DFT results

crystal  space group  case  theory  remark  result  experiment
B2 WMo  Pm-3m  -  DFT-PBE  -  energy of formation -0.01 eV/atom  -
Hf6ReGa2  P-62m  -  PET-OMat-S (machine-learned potential)  -  elastic constant C44 69.39 GPa; Poisson's ratio (Hill average) 0.345; longitudinal speed of sound in a polycrystal 3.606 km/s; transverse speed of sound in a polycrystal 1.754 km/s; elastic Debye temperature 215.9 K  -
LuYNi2In  Amm2  -  DFT-PBE  -  calculated band gap 0.00 eV  -
In1 Na7 O4  Cmmm, No. 65  -  SevenNet-l3i5 (machine-learned potential)  -  energy of formation -0.99 eV/atom  -
Cs2CuBiCl6  Fm-3m  at 4 GPa  PW91  -  calculated smallest direct gap 2.014 eV  -
AlTa5C6  P-3m1  -  DFT-PBEsol  -  density 12.90 g/cm³; mean distance to the nearest neighbour 2.204 Å; lattice constant a 3.127 Å; lattice constant c 15.26 Å; mean distance from the Al site to its 6 nearest neighbours 2.182 Å  -
HfGeO4  P-4m2  on the lattice of HfSnO4  HSE06@PBE  -  calculated smallest direct gap 1.451 eV  -
Ge1 Nb1 Si3 Ti1  C2, No. 5  ε_[100] = -0.5%, uniaxial  DFT-r2SCAN  -  density of states at the Fermi level 0.247 states/eV per atom  -
beta-MgCl<sub>2</sub>  -  +0.5% (0001) biaxial strain  r2SCAN+D3(BJ)  without LO-TO splitting  top optical phonon 347 cm-1  -
Co4 Er1 Ge2  P4<sub>2</sub>/mnm, No. 136  -  DFT-PBE  -  lattice constant a 7.230 Å; lattice constant c 3.689 Å  a = 7.217, c = 3.743 Å (ZrFe4Si2 type)
rock salt HfN  -  -  DFT (LDA)  doubtful  mean Fermi velocity 11.53 10⁵ m/s  -
B1 P1  P-6m2, No. 187  -2% (0001) biaxial strain  HSE06@PBE  doubtful: the k-points may have missed a band edge, or a crossing of bands  calculated band gap 0.96 eV  unstrained B1 P1 (phase not stated): band gap = 2.1 eV (indirect, approximate)